At the r²SCAN+rVV10 level, a Mg2PoTe(10-14) slab [R-3m] shows an ionization potential of 4.84 eV.

At the HSE level, SnRbCl3 [R3c] shows a calculated band-gap energy of 3.96 eV.

At the PBEsol level, SiO2: α-quartz with 2 H added, structure 149729 shows an energy relative to the starting structure of -2.62 eV.

According to r²SCAN, Ba2AsI [R-3m] has a net spin moment of 0.00 μ_B/atom.